## Mn2PAs(010) surface (space group Pmc21, #26), 11.8 Å thin film
PBEsol results
DOS near EF (about ±0.2 eV): 0.613 states/eV per atom
spin polarization ratio near the Fermi energy: -7.23 %
maximum atom-resolved spin moment: 2.679 μ_B

## tetrataenite (NiFe), (110) slab, 10.5 Å thin film
PBEsol results
DOS near EF (about ±0.2 eV): 0.868 states/eV per atom
maximum atom-resolved spin moment: 2.922 μ_B

## PtCuO2 (space group Pmna), (110) surface, 6.6 Å film
PBE results
DOS near EF (about ±0.2 eV): 0.719 states/eV per atom

## Cu2Sb, slab model of the (001) surface, around 12 angstroms thick, outermost antimony swapped out for lead
PBE results
DOS near EF (about ±0.2 eV): 0.404 states/eV per atom

## Pt2GeSi(010) surface (space group P21/m, #11), 7.4 Å thin film
PBE results
DOS near EF (about ±0.2 eV): 0.387 states/eV per atom

## face-centered cubic Cu(111) surface, 12.6 Å thin film
PBEsol+D3 results
DOS near EF (about ±0.2 eV): 0.292 states/eV per atom

## Fe2Ni (space group P-3m1, #164)
LDA results
remark: doubtful
DOS near EF (about ±0.2 eV): 1.450 states/eV per atom
spin polarization ratio near the Fermi energy: -22.86 %

## LaFeSi(100) surface (space group P4/nmm, #129), 10.1 Å thin film
vdW-DF-C09 results
DOS near EF (about ±0.2 eV): 1.262 states/eV per atom

## FeNi6(100) surface (space group C2/m, #12), 12.4 Å thin film
PBE results
DOS near EF (about ±0.2 eV): 1.345 states/eV per atom
spin polarization ratio near the Fermi energy: -74.82 %
maximum atom-resolved spin moment: 2.743 μ_B

## Ag (space group C2/m)
SCC-DFTB (tight binding) results
DOS near EF (about ±0.2 eV): 0.336 states/eV per atom
⟨vF⟩: 11.67 10⁵ m/s

## AuGa(001) surface (space group Pnma, #62), 12.7 Å thin film
PBE results
DOS near EF (about ±0.2 eV): 0.341 states/eV per atom

## AgFeAs (space group P4/nmm, #129)
r2SCAN results
remark: doubtful
DOS near EF (about ±0.2 eV): 0.401 states/eV per atom